With r2SCAN+rVV10, we obtain for BeAl₂SiO₆ (P1̄) a crystal density of 3.26 g/cm³, a formation energy ΔEcp relative to the most competing phases of 187 meV per atom and a cohesion energy of 6.35 eV/atom.

Calculations on CdZn₄Te₅ (112̄1) (P3m1) with r2SCAN+rVV10 yield a surface formation energy of 0.41 J/m2.